Computed values

[HSE06 on r2SCAN geometries] non-crystalline InGaZnO4, Zn atom (bonded to 4 O; 3.88 Å from the defect) at interstitial H (charge +1; as a hydroxyl; nearest metals Zn at 2.3 Å, Zn at 2.3 Å, Zn at 2.6 Å, Zn at 2.6 Å and In at 2.8 Å) (remark: such values missed their lab check; a learned potential made the glass): ⁶⁷Zn quadrupole coupling C_Q (eQV_zz/h) = 20.2 MHz